Computed values

PBE0 gives monoclinic In2 N7 Sc5 in C2/m, #12 a calculated widest DOS gap near the Fermi level E_F of 2.684 eV and a calculated highest occupied to lowest unoccupied eigenvalue gap of 2.684 eV. r²SCAN+rVV10 gives a (110)-oriented surface of zinc-blende SiGe (film thickness: 5.9 Å, termination: H) a calculated smallest valence-to-conduction band gap at the same k-point of 1.755 eV. DFT-PBEsol gives Ni3PtAs8 in R-3 an electronic DOS in a window of about ±0.4 eV centered on the Fermi energy of 0.248 states/eV per atom, a shear modulus (VRH average) of 72.10 GPa, a Hill-averaged Young's modulus of 184.1 GPa, a formation energy referenced to the Pa-3 phases of PtAs2 and NiAs2 of 12.68 meV per atom, a Voigt-Reuss-Hill Poisson ratio ν_VRH of 0.277 and a polycrystalline longitudinal sound velocity of 5.291 km s⁻¹. DFT-PBEsol gives the (11-20) surface of Mg2PCl in P-6m2 (11.2 Å film) a VBM depth below vacuum of 5.0 eV. PET-OMat-S (machine-learned potential) gives P_Se in trigonal Cd2 S1 Se1 in P3m1, #156 (1 in every 9 substituted) a substitution energy of 1.7 eV. PET-MAD-S 1.6+D3(BJ) (machine-learned potential) gives Sn_In (next to 3 As and 1 P) in trigonal As1 In2 P1 in P3m1, #156 (1 in every 18 substituted) a substitution energy of 0.4 eV. DFT (r2SCAN) gives Ru_Ir in pyrite-type iridium disulfide (1 in every 8 substituted) (remark: doubtful: it includes the strain energy of another functional's geometry) a substitution energy of -0.7 eV. DFT-PBE gives LiC in Immm (under -1.5% of biaxial strain in the (100) plane) a calculated widest DOS gap near the Fermi level E_F of 3.313 eV and a calculated highest occupied to lowest unoccupied eigenvalue gap of 3.313 eV.